First-principles data

Crystal  Space group  Functional  Intrinsic resistivity at 300 K [uOhm cm]  measured
LaThB₄C₄  P4/m, tetragonal  DFT (r2SCAN)  23.6  -
NaAu₄Cd₂  I4/mmm, tetragonal  DFT-PBEsol  8.3  -
Zr₂PTe₂  P3̄m1, trigonal  DFT (r2SCAN)  53.9  -
Ni₃ZnInS₂  R3̄m, rhombohedral  DFT (r2SCAN)  17.4  -
BaAl₂H₂  P3̄m1, trigonal  DFT-PBEsol  26.5  -
Li₃PdH₃  P4/mmm, tetragonal  DFT-PBEsol  17.5  -
Lu₂PS  P4/mmm, tetragonal  DFT (r2SCAN)  15.1  -
ZrAs  P63/mmc  DFT (r2SCAN)  46.4  -
Hf₃Te₂  I4/mmm, tetragonal  DFT-PBEsol  60.7  -
KBaIr₄Sb₄  Cmmm, orthorhombic  DFT (r2SCAN)  62.7  -
Cu₃In₂Al  P6/mmm, hexagonal  DFT-PBEsol  9.0  -
rocksalt ThC  Fm3̄m, cubic  DFT-PBEsol  34.2  resistivity 25 μΩ cm (298 K, 0.25% free carbon)
CaRh₂P₂  I4/mmm, tetragonal  DFT (r2SCAN)  63.3  -
ThRhAl  P6̄2m, hexagonal  DFT (r2SCAN)  45.2  -
SrRhGe  P4/nmm, tetragonal  DFT-PBEsol  32.5  -
BaIn₄  I4/mmm, tetragonal  DFT-PBEsol  27.2  -
Ca₂Pd₂Ag  Immm, orthorhombic  DFT (r2SCAN)  7.2  -
MgRh4Al3  P4/mmm  DFT-PBEsol  3.7  -
KAlGe  P4/nmm, tetragonal  DFT-PBEsol  87.6  -
LuRhAl₅  P4/mmm, tetragonal  DFT-PBEsol  11.1  -
SrPt₃Be₂  P6/mmm, hexagonal  DFT-PBEsol  8.3  -
ScTaC₂  R3̄m, rhombohedral  DFT (r2SCAN)  18.1  -
ScBi  P6₃/mmc, hexagonal  DFT (r2SCAN)  23.6  -
ZrTl  P4/mmm  DFT-PBEsol  14.6  -